With GGA-PBEsol, we obtain for ordered Sr₀.₅Ca₀.₅PdAl₃ [Amm2, #38] a formation energy of -0.5 eV per atom.